Calculated properties

r2SCAN+rVV10 gives the reaction O-H* + SiMe2(OMe)2 → O-SiMe2(OMe)* + MeOH (first ligand exchange) on α-cristobalite SiO2(101) with 4.9 single silanols per nm² (1.63 nm² cell) a H-O distance at the transition state (a bond that the reaction forms, shorter of two) of 1.19 Å, a H-O distance at the transition state (a bond that the reaction forms, longer of two) of 1.38 Å, a Si-O distance at the transition state (a bond that the reaction forms) of 1.72 Å, a O-H distance at the transition state (a bond that the reaction breaks, shorter of two) of 1.08 Å, a O-H distance at the transition state (a bond that the reaction breaks, longer of two) of 1.21 Å and a Si-O distance at the transition state (a bond that the reaction breaks) of 1.85 Å.
ωB97M-V/SMD//B3LYP-D4 gives the aqueous cleavage of the Si-O bond of SiF3-OSi(OH)3 (a cluster model of SiO2) by F⁻ (2 further explicit waters, etchant at 1 mol/L, associative path) (remark: this method missed its lab check) an electronic energy of the reactant complex relative to the separated reactants of -66.3 kJ/mol, an electronic energy of the first intermediate relative to the separated reactants (adduct) of -125.5 kJ/mol, an electronic energy of the second transition state relative to the separated reactants (Si-O forms) of -102.3 kJ/mol, an electronic energy of the second intermediate relative to the separated reactants (adduct) of -124.8 kJ/mol, an electronic energy of the third transition state relative to the separated reactants (2 H transfers) of -80.2 kJ/mol and an electronic energy of the third intermediate relative to the separated reactants (adduct) of -100.6 kJ/mol.
harmonic transition-state theory on rev-vdW-DF2 predicts that the reaction CH3CH2OH* → CH3CHOH* + H* on Ru(0001) precovered with 2.9 PF3 per nm² (1.02 nm² cell) (remark: this method missed its lab check on clean surfaces' barriers) has a log10 of the forward rate constant in s⁻¹ (200 °C) of 6.8, a log10 of the forward rate constant in s⁻¹ (300 °C) of 7.8, a log10 of the forward rate constant in s⁻¹ (400 °C) of 8.5 and a log10 of the backward rate constant in s⁻¹ (300 °C, per site at unit coverages) of 6.2.
HSE06 predicts that an O atom (bonded to 1 H at 0.98 Å, 1 Si at 1.82 Å and 1 Hf at 2.20 Å; bonded to the added H; 0.6 Å into the amorphous SiO2 from the interface) at an O vacancy with added H (charge +3; 1.4 Å into the amorphous SiO2 from the interface) in a stack of o-Hf0.5Zr0.5O2(100) on a-SiO2 (remark: one small model of the interface; the alloy is an ordered stand-in; includes a wider rearrangement of the stack; atoms move off their sites; the passivant doesn't stay bonded at the defect) has an intrinsic-atomic-orbital (IAO) charge of O (ground state) of -0.78 e.
HSE06 predicts that Cu on B's site in cubic BN (charge -1, spin 1/2, about Cs symmetry, nucleus: B with 4 N at 1.51 to 1.59 Å, 2.57 Å from the atom with the most spin, mean of 2 alike) (remark: in a test radical the isotropic part was over 25% off the all-electron value) has an isotropic ¹¹B hyperfine coupling a of -2.46 MHz and an axial ¹¹B hyperfine coupling b (A∥ = a + 2b) of 1.02 MHz.
LAK on r2SCAN geometries gives an In atom (bonded to 6 O at 2.06 to 2.63 Å) in amorphous In-Zn-O with In:Zn = 5:1 (defect-free, melt-quenched sample 3) (remark: such values missed their lab check, which had only other elements; a learned potential made the glass) a quadrupole coupling C_Q of ¹¹⁵In of 235 MHz.
r2SCAN gives V_O with added H near the a-ZrO2/a-SiO2 interface (within non-crystalline ZrO2, 0.3 Å from interface no. 1) (remark: one site in one model; a metastable level in HSE06; the glass itself may hold the carrier; the same calculation in HSE06 missed its lab check) a transition level above valence band of amorphous ZrO2 (+1/0) of 3.75 eV.
rev-vdW-DF2//r2SCAN+rVV10 gives the reaction Pd* + 2 Cl* + N2H4(g) → Pd vacancy + PdCl2(N2H4)(g) at a top Pd atom (originally bonded to 4 Cl) on α-phase PdCl2(110) (1.55 nm² surface cell) (remark: not checked against measurements) an overall reaction energy per atom removed of 2.67 eV.
LAK on r2SCAN geometries gives H_O-doped Zn2SnO4 (P4122) at 3.12% site fraction, 1.5×10²¹ H/cm³ (supercell with periodic neutral dopants, first shell 3 Zn and 1 Sn, lattice vectors of the undoped host (r2SCAN), local symmetry 1, scalar-relativistic (no SOC)) (remark: not checked against measurements) a dopant scattering potential for electrons (rms matrix element times cell volume, between states 0.81 Å⁻¹ apart and 1.69 eV from the band edge) of 170 eV Å³.
r2SCAN predicts that Ca migration by the vacancy mechanism in TaN (P-62m) (on Ta's site, paired with a vacancy of Ta) (remark: not checked against measurements; activation energies built on it missed their lab check) has a migration barrier (within the (001) plane) of 3.73 eV, a upper bound on the migration barrier (in all three dimensions) of 4.14 eV and a top of the highest hop in which the guest moves (above the lowest guest-vacancy pair) of 1.54 eV.
rev-vdW-DF2 gives the reaction CO* → C* + O* on Mo(110) precovered with 2.3 acac per nm² (1.75 nm² cell, acac: acetylacetonate) (remark: not checked against measurements; the layer has a lower arrangement that the search missed) a reaction energy (each species adsorbed separately) of -1.83 eV.
rev-vdW-DF2//r2SCAN+rVV10 predicts that the reaction O-Zr(NMe2)3* + H2O → O-Zr(NMe2)2(OH)* + HNMe2 (co-reactant's ligand exchange; following O-H* + Zr(NMe2)4 → O-Zr(NMe2)3* + HNMe2; the grafted Zr is bonded to two O and one OH of the surface) on amorphous Ta2O5 with 4.7 OH per nm² (1.27 nm² cell) (remark: r2SCAN+rVV10 missed its lab check on barriers; a higher saddle may lie on the way; one patch of a glass that a learned potential made; the reference surface relaxed to a lower form; the starting fragment isn't quite the equation's) has an activation barrier (from the adsorbed state) of 0.81 eV and a transition-state energy (relative to the separated reactants) of 0.08 eV.